Simulation summary

With PET-OMAD-S (machine-learned potential), we obtain for Li₂SbSe₃TeY (space group Pm, #6) a shear modulus (Hill average) of 20.88 GPa, a Young's modulus (Hill average) of 53.12 GPa, a highest zone-centre vibration of the computed cell of 287.9 cm⁻¹, an energy of mixing from Li2YSbTe4 and Li2YSbSe4 in the P2/m structure of 17.73 meV/atom, a Poisson's ratio (Hill average) of 0.272 and a longitudinal speed of sound in a polycrystal of 3.594 km/s.

With PET-OMat-S (machine-learned potential), we obtain for Ni₂Sc₃Zn (space group P4/mmm, #123) (ε_biax = +1.2% in the (100) plane) a volume of 17 Å³ per atom.

Calculations on C₄HfTi₂W (space group R3m, #160) with PBEsol yield a lowest optical phonon at the zone centre (negative if imaginary) of 94.02 cm⁻¹.

Calculations on bromine monochloride (space group Cm, #8) with rVV10 (remark: doubtful) yield a lattice constant b of 6.886 Å.

With rev-vdW-DF2, we obtain for AlC₃W₈ (space group P422, #89) (remark: doubtful: it includes the strain energy of another functional's geometry) an energy of formation of 0.4 eV per atom.

Calculations on Cu2SnSSe2 (space group Cmc21) with r2SCAN+D3(BJ)-ATM (remark: doubtful: it includes the strain energy of another functional's geometry) yield an energy of formation of -0.4 eV per atom.

Calculations on Ca₂HfP₄Zr (space group P2/m, #10) with rev-vdW-DF2 yield a volume of 21 Å³ per atom.

With rigid-ion Morse (force field), we obtain for Ge₃O₈Si (space group P-4, #81) ((001) plane strained biaxially by +2.4%, remaining dimensions unchanged) (remark: doubtful) a lowest optical phonon at the zone centre (negative if imaginary) of 80.26 cm⁻¹.

Calculations on Cu₃RbS₂ (space group C2/m, #12) with LDA yield an energy of formation of -0.6 eV per atom.

Calculations on Cu₂MgMo (space group P4/mmm, #123) with PBEsol yield an energy of formation of 0.1 eV per atom.

Calculations on graphite (carbon) (space group P6₃/mmc, #194) (-1% [1-100] uniaxial strain) with vdW-DF3-opt1 yield a computed band gap of 0.0 eV. As measured, unstrained C (graphite, P63/mmc) has a band gap of 0.0 eV (0 K).

Calculations on Au₂BaSnTe₄ (space group I222, #23) with PBEsol yield an energy of formation of -0.5 eV per atom.

Calculations on F₆InNaSi (space group P312, #149) with LDA yield a volume of 15 Å³ per atom.

With vdW-DF-cx, we obtain for Ni3Sb (space group I4/mmm) a density of states within about 0.2 eV of the Fermi level of 0.762 states/eV per atom and a mean Fermi velocity of 3.895 10⁵ m/s.

Calculations on CNbTi₂ (space group C2/m, #12) with PBEsol yield a bulk modulus of 160 GPa.

Calculations on MoW3 (space group P2/m) (on the lattice of TiW3) with PBEsol+SOC yield a density of states within about 0.2 eV of the Fermi level of 0.464 states/eV per atom and a mean Fermi velocity of 7.260 10⁵ m/s.